Calculated properties

| compound | symmetry | method | average partial charge on cesium by Bader partitioning [e] | average partial charge on beryllium by Bader partitioning [e] | average partial charge on bromine by Bader partitioning [e] |
|---|---|---|---|---|---|
| BeBr$_{3}$Cs | C2/m, #12 | r2SCAN+rVV10 | 0.86 | 1.69 | -0.85 |